CdBr2 (Fm-3m, No. 225) by HSE06 => theoretical smallest direct gap 2.374 eV [lab value: CdBr2 (R-3m): band gap 4.5 eV]